- Na2SnI3Cl (space group Amm2): PBEsol mean separation ⟨d⟩ between chlorine and its 4 closest neighbors 2.840 Å